According to DFT-PBEsol, Ga3NP2 (Imm2) (-0.8% biaxial strain in the (001) plane) has a volume of 16.7 Å³/atom.